Q: What does SevenNet-0 (machine-learned potential) give for CaBi2S4 [C2/m]?
A: The Voigt–Reuss–Hill shear modulus is 14.75 GPa, the VRH-averaged elastic modulus E is 35.79 GPa, the largest normal-mode wavenumber at the simulation cell's Brillouin-zone center is 258.6 1/cm, the Poisson's ratio (Voigt–Reuss–Hill average) is 0.213, the polycrystalline longitudinal sound velocity is 2.891 km s⁻¹ and the polycrystalline shear wave velocity is 1.745 km s⁻¹.

Q: What does GW (G0W0@r2SCAN) give for LiNaK₂Te₂ [P4̄m2]?
A: The computed energy band gap is 3.92 eV.